DFT results

LDA predicts that ordered GeS0.25Se0.75 in Cm has a directional harmonic mean hole mass ⟨1/mh*⟩⁻¹ of 1.347 m_e.
PBEsol predicts that CaCrCl5 in C2/c (remark: doubtful) has a directional harmonic mean hole mass ⟨1/mh*⟩⁻¹ of 2.940 m_e.
LDA gives an isolated sheet of ordered In0.75Ga0.25Se0.75S0.25 (in-plane strain: -2.4%, biaxial) a directional harmonic mean hole mass ⟨1/mh*⟩⁻¹ of 0.270 m_e, an E_strained − E_unstrained of 10.35 meV per atom and a mean in-plane 2D stress (positive = tensile) of -2.198 N/m.
PBE gives ordered In0.5Ga0.5P in R3m (under biaxial strain of -2% in the (0001) plane) a directional harmonic mean hole mass ⟨1/mh*⟩⁻¹ of 0.181 m_e, an E_strained − E_unstrained of 9.076 meV per atom and an average in-plane stress (σxx + σyy)/2 (tensile > 0) of -3.093 GPa.
rVV10 gives Sn3TiS5Se3 in P3m1 a directional harmonic mean hole mass ⟨1/mh*⟩⁻¹ of 0.211 m_e.
PBE gives K2TiMoO6 in Amm2 a directional harmonic mean hole mass ⟨1/mh*⟩⁻¹ of 1.802 m_e.
PBE gives KTlCl2 in P-3m1 (in the KTlBr2 lattice) (remark: doubtful) a directional harmonic mean hole mass ⟨1/mh*⟩⁻¹ of 1.545 m_e.
r2SCAN predicts that GeSi3O8 in C2 (+1.6% uniaxial strain along [010], other dimensions held) has a directional harmonic mean hole mass ⟨1/mh*⟩⁻¹ of 2.398 m_e, an E_strained − E_unstrained of 0.322 meV per atom and an applied uniaxial stress (σ > 0 for tension) of 0.802 GPa.
PBE predicts that ordered W0.75Mo0.25O3 in P4 ((001) biaxial strain, ε∥ = -3%, ε⊥ = 0) (remark: doubtful) has a directional harmonic mean hole mass ⟨1/mh*⟩⁻¹ of 1.342 m_e.
PBEsol predicts that SrAl2TiO6 in R32 has a directional harmonic mean hole mass ⟨1/mh*⟩⁻¹ of 1.341 m_e.
PBEsol predicts that strontium disulfide (SrS2) in I4/mmm has a directional harmonic mean hole mass ⟨1/mh*⟩⁻¹ of 0.804 m_e.
r2SCAN gives InYAl2N4 in P3m1 a directional harmonic mean hole mass ⟨1/mh*⟩⁻¹ of 0.718 m_e.
LDA gives Mo4S3Te5 in Cm a directional harmonic mean hole mass ⟨1/mh*⟩⁻¹ of 2.064 m_e.
PBEsol gives Li2CaTa2O7 in I4/mmm a directional harmonic mean hole mass ⟨1/mh*⟩⁻¹ of 1.605 m_e.
LDA predicts that SnSi2O6 in C2 (at 4 GPa) has a directional harmonic mean hole mass ⟨1/mh*⟩⁻¹ of 2.734 m_e.
rSCAN predicts that thortveitite-type In2Ge2O7 in C2/m (at 12 GPa) has a directional harmonic mean hole mass ⟨1/mh*⟩⁻¹ of 1.676 m_e.
MS2 predicts that ordered Ga0.75Al0.25P in Cm (under biaxial strain of +2% in the (010) plane) has a directional harmonic mean hole mass ⟨1/mh*⟩⁻¹ of 0.275 m_e.
mBJ predicts that KLaHfO4 in P4/nmm (remark: doubtful) has a directional harmonic mean hole mass ⟨1/mh*⟩⁻¹ of 7.418 m_e.
PBEsol predicts that SrAl2HfO6 in P4/mmm has a directional harmonic mean hole mass ⟨1/mh*⟩⁻¹ of 0.814 m_e.
SCAN gives B2Te5 in I4/m a directional harmonic mean hole mass ⟨1/mh*⟩⁻¹ of 0.329 m_e.
PBEsol predicts that PbCdSSe in P3m1 (uniaxial [11-20] strain of +1%, laterally clamped) has a directional harmonic mean hole mass ⟨1/mh*⟩⁻¹ of 0.478 m_e, an E_strained − E_unstrained of 0.727 meV per atom and an applied uniaxial stress (σ > 0 for tension) of 0.926 GPa.
optB88-vdW predicts that paraelectric LiNbO3 in R-3c has a directional harmonic mean hole mass ⟨1/mh*⟩⁻¹ of 1.808 m_e.
r2SCAN gives hafnium germanate (HfGeO4) in I41/a (at 20 GPa) (remark: doubtful) a directional harmonic mean hole mass ⟨1/mh*⟩⁻¹ of 3.731 m_e.
PBEsol predicts that Sn2HfTiO6 in P4/mmm has a directional harmonic mean hole mass ⟨1/mh*⟩⁻¹ of 0.336 m_e.
PBE gives ordered Sc0.875In0.125N in Cmmm (remark: doubtful: the gap is so narrow that the bands may be inverted) a directional harmonic mean hole mass ⟨1/mh*⟩⁻¹ of 0.379 m_e.
PBE gives CrMoO6 in P21/m a directional harmonic mean hole mass ⟨1/mh*⟩⁻¹ of 2.108 m_e.
PBE predicts that InAl4BN6 in P3m1 has a directional harmonic mean hole mass ⟨1/mh*⟩⁻¹ of 0.759 m_e.
LDA gives ordered In0.25Al0.75N in Cm (remark: doubtful) a directional harmonic mean hole mass ⟨1/mh*⟩⁻¹ of 0.822 m_e.
PBEsol gives WMo2S6 in P3m1 (-1% [11-20] uniaxial strain) a directional harmonic mean hole mass ⟨1/mh*⟩⁻¹ of 0.675 m_e.
LDA gives GeSb2O6 in P-31m a directional harmonic mean hole mass ⟨1/mh*⟩⁻¹ of 0.636 m_e, an arithmetic mean of the Voigt and Reuss shear moduli of 49.09 GPa, an isotropic Young's modulus in the Voigt–Reuss–Hill (VRH) scheme of 128.8 GPa, a second-order elastic constant C11 of 249.4 GPa and a second-order elastic constant C12 of 133.2 GPa.
LDA gives GeSi5C6 in P31m (+1% biaxial strain in the (10-10) plane, other dimensions held) a directional harmonic mean hole mass ⟨1/mh*⟩⁻¹ of 0.686 m_e, an E_strained − E_unstrained of 3.745 meV per atom and an average in-plane stress (σxx + σyy)/2 (tensile > 0) of 5.707 GPa.
TPSS predicts that an isolated sheet of magnesium dibromide (MgBr2) has a directional harmonic mean hole mass ⟨1/mh*⟩⁻¹ of 1.534 m_e.